We ran PET-OMAD-S (machine-learned potential) on GaZnAgS₃ (Cm) (biaxially strained by -2% in the (001) plane) and found that its total energy per atom referenced to zero strain is 4.750 meV/atom and its mean in-plane stress (negative in compression) is -1.892 GPa. When V₃TiO₈ (Pm) (+2.4% shear deformation between [100] and [010]) is calculated with r2SCAN meta-GGA, the mean distance to the closest neighbouring atom is 1.774 angstrom, the shortest V–neighbor distance in the first coordination shell is 1.681 angstrom and the largest V–ligand distance in the first coordination shell is 1.940 angstrom. When WLaO₄ (Cmmm) is calculated with GGA-PBEsol, the near-Fermi-level density of states (DOS, window half-width ≈ 0.2 eV) is 0.385 states/eV per atom, the Voigt–Reuss–Hill shear modulus is 49.74 GPa, the Hill Young's modulus EH is 136.2 GPa, the polycrystalline Poisson's ratio ν (Hill average) is 0.369, the longitudinal sound speed in the polycrystalline material is 5.646 km s⁻¹ and the transverse wave speed cT in a polycrystalline solid is 2.572 km s⁻¹. When NbHfF₆ (Fm3̄m) (biaxially strained by +0.5% in the (111) plane) is calculated with DFT-LDA, the near-Fermi-level density of states (DOS, window half-width ≈ 0.2 eV) is 1.260 states/eV per atom. We ran r2SCAN meta-GGA on Hf₃ZrSi₃Ge (Pm) and found that its density is 9.402 g/cc, its mean distance to the closest neighbouring atom is 2.584 angstrom, its unit-cell edge length a is 5.279 angstrom, its cell length b is 3.752 angstrom, its lattice parameter c is 7.468 angstrom and its cell angle beta (conventional cell) is 110.7 degrees. When ordered TiSe₁.₅Te₀.₅ (R3m) is calculated with rVV10, the V/N is 24.1 Å³/atom. When In₄Ag₃Ni₅ (P3m1) (+4.5% uniaxial deformation along [112̄0]) is calculated with v2-sregTM, the calculated VBM–CBM gap is 0.00 eV. When CaSF (C2/m) is calculated with AM05, the formation enthalpy is -2.68 eV atom⁻¹. When HfW₂ZrC₄ (C2/m) is calculated with GGA-PBEsol, the formation enthalpy is -0.51 eV atom⁻¹. We ran GGA-PBEsol on YLuAsSb (R3m) and found that its lowest zone-center optical phonon frequency (negative if imaginary) is 107.4 1/cm. When ZrGa12 (Fm-3m) is calculated with GGA-PBEsol, the lowest zone-center optical phonon frequency (negative if imaginary) is -84.94 1/cm. We ran r2SCAN meta-GGA on In₃AuRh₄ (P4/mmm) and found that its V/N is 16.3 Å³/atom. We ran HSE06 hybrid DFT on ZrHf₄Se₈Te₂ (P3m1) (at 2 GPa) and found that its near-Fermi-level density of states (DOS, window half-width ≈ 0.4 eV) is 0.119 states/eV per atom. When Ti3V2Hf3 (Immm) is calculated with r2SCAN meta-GGA, the formation enthalpy is 0.19 eV atom⁻¹. We ran HSE06 hybrid DFT on ZnSi5 (Cmmm) (remark: doubtful: it includes the strain energy of another functional's geometry) and found that its formation enthalpy is 0.61 eV atom⁻¹. We ran GGA-PBEsol on AgCoTi₄ (P4/mmm) and found that its unit-cell edge length a is 2.930 angstrom, its lattice parameter c is 10.62 angstrom, its density is 6.526 g/cc and its mean distance to the closest neighbouring atom is 2.675 angstrom.